DFT results

NpMnNa₂Cl₈ in P2/m by r2SCAN+U+rVV10 => sizes of spin moments (with spin-orbit coupling, Mn) 4.40 μB, sizes of spin moments (with spin-orbit coupling, Np) 2.72 μB, net spin moment (with spin-orbit coupling) 7.87 μB per formula unit
O₂PbF₅ in P1̄ by r2SCAN+rVV10 => sizes of spin moments (with spin-orbit coupling, O) 0.29 μB, net spin moment (with spin-orbit coupling) 1.00 μB per formula unit